Formula	Space group	System	Theory	Result
Ba2Pd2LiAgZn2	Pm	-	AM05	electronic DOS in a window of about ±0.4 eV centered on the Fermi energy 0.457 states/eV per atom; energy of mixing ΔE_mix (reference states: BaPdAgZn and BaPdLiZn, both in space group R3m) -5.242 meV per atom
Al2MgPdPt2Zr3	Cm	neutral magnesium-on-platinum antisite defect, 27-atom supercell	r2SCAN	electronic DOS in a window of about ±0.4 eV centered on the Fermi energy 0.505 states/eV per atom
Cr8Ru	I4/mmm	-	PBEsol	electronic DOS in a window of about ±0.4 eV centered on the Fermi energy 0.979 states/eV per atom
Ca2Ni3AlSi4	P-4m2	neutral Si vacancy (site 3 of 3), 30-atom cell	r2SCAN	electronic DOS in a window of about ±0.4 eV centered on the Fermi energy 0.452 states/eV per atom
MnSn2	I4/mcm	tin-site lutetium, 1-in-16 replacement	r2SCAN+rVV10	electronic DOS in a window of about ±0.4 eV centered on the Fermi energy 0.589 states/eV per atom; near-E_F spin polarization -31.66 %; cell spin magnetic moment 26.68 Bohr magnetons; maximum spin magnetic moment on a single atom 3.721 Bohr magnetons
PdSe	P4_2/m	palladium-site beryllium (site 1 of 3), 1-in-16 replacement	PBEsol	electronic DOS in a window of about ±0.4 eV centered on the Fermi energy 0.283 states/eV per atom
Ag2Se4Te	Pbam	tellurium-site tantalum, 1-in-4 replacement	HSE06	electronic DOS in a window of about ±0.4 eV centered on the Fermi energy 0.405 states/eV per atom
Ag4Ca3Mg7	C2/m	magnesium-site zinc (site 4 of 4), 1-in-21 replacement	HISS	electronic DOS in a window of about ±0.4 eV centered on the Fermi energy 0.436 states/eV per atom